First-principles data

compound	system	method	remark	result
bare W(110)	reaction MoCl5 → MoCl4* + Cl* at a full inhibitor layer of bis(dimethylamino)dimethylsilane (bound by SiMe2(NMe2)2 → SiC4H12N* + C2H6N*; 1.3 per nm²), 1.48 nm² cell, gas at 10 Pa	transition-state theory on rev-vdW-DF2//r²SCAN+rVV10	not checked against measurements; an unconfirmed saddle; the inhibitors move aside, over an unknown barrier; with estimated vibrations	common logarithm of the rate coefficient for the reverse process (per second) at 400 °C 11.6; log10 γ (γ = reaction probability per collision) at 400 °C 0.0
the gas-phase dissociative ionization e⁻ + Ru(CO)3(OH2) → Ru(CO)3⁺ + H2O + 2 e⁻	-	r²SCAN-D4//ωB97X-D3(BJ)	not checked against measurements	0 K thermochemical threshold energy 8.71 eV
clean (111) facet of Cu	reaction HfCp2Me2 → Hf(C5H5)Me2* + C5H5* (HfCp2Me2 = bis(cyclopentadienyl)dimethylhafnium), 0.88 nm² cell	RPBE//r²SCAN+rVV10	not checked against measurements	reaction energy to the adsorbed products, relative to the separated reactants 1.91 eV
a free-standing (-111) film of 6 cation layers cut from monoclinic (P21/c) HfO2	bare, doped with 1 Y for Hf and 1 interstitial H per 44 Å² cell, dopants in the second cation layer	r²SCAN+rVV10	not checked against measurements; the k-mesh can miss a band edge	vacuum level on the side nearer the dopants minus the valence band edge energy 6.75 eV; IE (face away from the dopants) 6.69 eV; dopant-side electron affinity 2.66 eV; electron affinity (E_vac − E_C), far face 2.60 eV; theoretical E_gap (counting any surface states) 4.09 eV